crystal; space group; functional; result
Np2SrS5; P2_1/c; r²SCAN; "Np 6d orbital occupancy per atom 2.3; Np 5f orbital occupancy per atom 3.9; neptunium 5f band centre (filled states only, valence band top at zero) -0.96 eV; S 3p orbital occupancy per atom 4.6; sulfur 3p band centre (filled states only, valence band top at zero) -2.31 eV"
WTi5C6; C2/m; r²SCAN; "single-crystal elastic constant C44 223 GPa; single-crystal elastic constant C55 221 GPa; single-crystal elastic constant C66 213 GPa; single-crystal elastic constant C15 -12.9 GPa; single-crystal elastic constant C25 13.5 GPa; single-crystal elastic constant C35 0.0 GPa"